First-principles data

We ran DFT-r2SCAN on a neutral missing Sc atom (VSc) (12-fold site) in scandium palladium germanide (Sc2Pd2Ge3) [P21/m] (supercell size: 28 atoms) and found that its average outward movement of the atoms coordinating the defect site is -0.034 angstrom and its largest atomic shift in the host crystal is 0.122 angstrom.
We ran DFT-r2SCAN on a neutral missing Mo atom (VMo) in molybdenum gallium boride (Mo2GaB) [P63/mmc] (supercell size: 32 atoms) and found that its average outward movement of the atoms coordinating the defect site is -0.221 angstrom and its largest atomic shift in the host crystal is 0.222 angstrom.
When a neutral missing Se atom (VSe) (site 1 of 3) in Mo4S4Se3Te [Cm] (supercell size: 24 atoms) is calculated with r²SCAN+D3(BJ), the average outward movement of the atoms coordinating the defect site is -0.033 angstrom and the largest atomic shift in the host crystal is 0.074 angstrom.
We ran DFT-r2SCAN on a neutral missing P atom (VP) (site 4 of 6) in In6AlP6Sb [R3m] (supercell size: 42 atoms) and found that its average outward movement of the atoms coordinating the defect site is -0.299 angstrom and its largest atomic shift in the host crystal is 0.312 angstrom.
When a neutral missing U atom (VU) in barium uranium cobalt sulfide (Ba2UCoS6) [Fm-3m] (supercell size: 40 atoms) is calculated with DFT-PBEsol, the average outward movement of the atoms coordinating the defect site is -0.027 angstrom and the largest atomic shift in the host crystal is 0.218 angstrom.
We ran DFT-r2SCAN on a neutral Ag-on-Mo antisite (AgMo) (site 3 of 3) in Mo-Ag compound Mo5Ag [C2/m] (supercell size: 36 atoms) (remark: doubtful: the result may have an error that comes from the set-up or the analysis) and found that its average outward movement of the atoms coordinating the defect site is 0.070 angstrom.
We ran DFT-HSE06 on a neutral missing Mg atom (VMg) in magnesium cadmium zinc oxide (MgCdZn2O4) [I-4] (supercell size: 32 atoms) and found that its average outward movement of the atoms coordinating the defect site is 0.403 angstrom and its largest atomic shift in the host crystal is 0.406 angstrom.
We ran DFT-r2SCAN on a neutral Hf vacancy (next to 6 N) in Hf8C3N3S2 [P-3m1] (48-atom cell) and found that its average outward movement of the atoms coordinating the defect site is 0.123 angstrom and its largest atomic shift in the host crystal is 0.148 angstrom.
When a neutral missing Zn atom (VZn) (site 2 of 2) in magnesium mercury zinc telluride (Mg3HgZn2Te6) [P3m1] (supercell size: 36 atoms) is calculated with DFT-r2SCAN, the average outward movement of the atoms coordinating the defect site is 0.068 angstrom and the largest atomic shift in the host crystal is 0.307 angstrom.
We ran DFT-PBEsol on a neutral O vacancy (site 3 of 4) in UPb2TeO8 [P21/c] (24-atom cell) and found that its average outward movement of the atoms coordinating the defect site is 0.135 angstrom and its largest atomic shift in the host crystal is 0.340 angstrom.
When a neutral missing Ta atom (VTa) (site 2 of 5) in Ta-W-Mo compound Ta14WMo [P4/mmm] (supercell size: 32 atoms) is calculated with DFT-r2SCAN, the average outward movement of the atoms coordinating the defect site is -0.130 angstrom and the largest atomic shift in the host crystal is 0.132 angstrom.
We ran DFT-r2SCAN on a neutral W vacancy (site 2 of 5) in Ta2W5MoN8 [P1] (32-atom cell) and found that its average outward movement of the atoms coordinating the defect site is 0.070 angstrom and its largest atomic shift in the host crystal is 0.131 angstrom.
When a neutral missing Ga atom (VGa) (site 2 of 3) in gallium aluminum nitride (Ga3AlN4) [R3m] (supercell size: 32 atoms) is calculated with DFT-HSE06, the average outward movement of the atoms coordinating the defect site is 0.197 angstrom and the largest atomic shift in the host crystal is 0.258 angstrom.
When a neutral Ga vacancy (4-fold site) in Ga3S4 [I41/amd] (28-atom cell) is calculated with DFT-PBEsol, the average outward movement of the atoms coordinating the defect site is 0.004 angstrom and the largest atomic shift in the host crystal is 0.168 angstrom.
We ran DFT-r2SCAN on a neutral vanadium-on-Pd antisite in V-Pd compound V2Pd [P4/nmm] (supercell size: 24 atoms) (remark: doubtful) and found that its average outward movement of the atoms coordinating the defect site is -0.032 angstrom and its largest atomic shift in the host crystal is 0.076 angstrom.
We ran DFT-r2SCAN on a neutral missing Ir atom (VIr) in potassium copper iridium hydride (K2CuIrH6) [P-3m1] (supercell size: 60 atoms) and found that its average outward movement of the atoms coordinating the defect site is 0.393 angstrom and its largest atomic shift in the host crystal is 0.590 angstrom.
When a neutral Cd-on-Te antisite (next to 4 Cd and 2 Mg) in MgCdTe2 [C2/m] (48-atom cell) is calculated with DFT-r2SCAN, the average outward movement of the atoms coordinating the defect site is 0.228 angstrom and the largest atomic shift in the host crystal is 0.335 angstrom.
When a neutral Y vacancy in BaYCo4P4 [P4/mmm] (40-atom cell) is calculated with DFT-r2SCAN, the average outward movement of the atoms coordinating the defect site is -0.012 angstrom and the largest atomic shift in the host crystal is 0.052 angstrom.
When a neutral Se-on-Sn antisite (SeSn) in silver tin selenide (Ag3SnSe3) [R-3] (supercell size: 28 atoms) is calculated with DFT-r2SCAN, the average outward movement of the atoms coordinating the defect site is -0.110 angstrom and the largest atomic shift in the host crystal is 0.163 angstrom.
When a neutral missing N atom (VN) in Zr8C4N3O [R-3m] (supercell size: 32 atoms) is calculated with DFT-r2SCAN, the average outward movement of the atoms coordinating the defect site is 0.049 angstrom and the largest atomic shift in the host crystal is 0.060 angstrom.
We ran DFT-r2SCAN on a neutral P-on-Al antisite (PAl) (site 1 of 4) in CdAl4P4Se [R3m] (supercell size: 40 atoms) and found that its average outward movement of the atoms coordinating the defect site is -0.021 angstrom and its largest atomic shift in the host crystal is 0.124 angstrom.
When a neutral missing Cd atom (VCd) in chalcopyrite CdGeAs2 (supercell size: 32 atoms) is calculated with DFT-r2SCAN, the average outward movement of the atoms coordinating the defect site is -0.283 angstrom and the largest atomic shift in the host crystal is 0.307 angstrom.
We ran DFT-r2SCAN on a neutral missing Si atom (VSi) (site 3 of 3) in calcium platinum zinc silicide (Ca2Pt3ZnSi4) [P-4m2] (supercell size: 40 atoms) and found that its average outward movement of the atoms coordinating the defect site is -0.084 angstrom and its largest atomic shift in the host crystal is 0.576 angstrom.
We ran DFT-r2SCAN on a neutral B vacancy in Rh2ZnB [P21/m] (32-atom cell) and found that its average outward movement of the atoms coordinating the defect site is 0.014 angstrom and its largest atomic shift in the host crystal is 0.085 angstrom.
When a neutral missing C atom (VC) in LaYFe2CGe2 [Cm] (supercell size: 28 atoms) is calculated with DFT-r2SCAN (remark: doubtful), the average outward movement of the atoms coordinating the defect site is -0.366 angstrom and the largest atomic shift in the host crystal is 0.447 angstrom.
When a neutral missing Rh atom (VRh) (5-fold site) in rhodium germanide (Rh5Ge7) [I4mm] (supercell size: 36 atoms) is calculated with DFT-r2SCAN, the average outward movement of the atoms coordinating the defect site is -0.108 angstrom and the largest atomic shift in the host crystal is 0.177 angstrom.
We ran DFT-PBEsol on a neutral missing O atom (VO) in CsCO3 [R-3c] (supercell size: 40 atoms) and found that its average outward movement of the atoms coordinating the defect site is 0.721 angstrom and its largest atomic shift in the host crystal is 0.802 angstrom.
When a neutral In-on-Pd antisite (InPd) in Heusler ErPd2In (supercell size: 32 atoms) is calculated with DFT-PBEsol, the average outward movement of the atoms coordinating the defect site is 0.086 angstrom and the largest atomic shift in the host crystal is 0.101 angstrom.
We ran r²SCAN+D3(BJ) on a neutral S-on-Sn antisite (SSn) (site 1 of 4) in Sn4S3Se2Te3 [P3m1] (supercell size: 36 atoms) and found that its average outward movement of the atoms coordinating the defect site is 0.055 angstrom and its largest atomic shift in the host crystal is 0.270 angstrom.
When a neutral missing W atom (VW) (site 2 of 2) in tantalum niobium tungsten carbide (TaNb3W2C3) [P3m1] (supercell size: 36 atoms) is calculated with DFT-r2SCAN, the average outward movement of the atoms coordinating the defect site is 0.030 angstrom and the largest atomic shift in the host crystal is 0.112 angstrom.
When a neutral missing Sn atom (VSn) in Ca-La-Sn compound Ca2La3Sn3 [P63/mcm] (supercell size: 32 atoms) is calculated with DFT-r2SCAN, the average outward movement of the atoms coordinating the defect site is 0.041 angstrom and the largest atomic shift in the host crystal is 0.164 angstrom.
We ran DFT-r2SCAN on a neutral Rh vacancy (5-fold site) in Ca2Rh3PtSn4 [P-4m2] (30-atom cell) and found that its average outward movement of the atoms coordinating the defect site is -0.059 angstrom and its largest atomic shift in the host crystal is 0.108 angstrom.